First-principles data

| Compound | Symmetry | System | Method | Theoretical minimum direct energy gap [eV] |
|---|---|---|---|---|
| orthorhombic YScAlN$_{3}$ | Imm2 | (001) biaxial strain, ε$_{∥}$ = +3.6%, ε$_{⊥}$ = 0 | mBJ | 2.256 |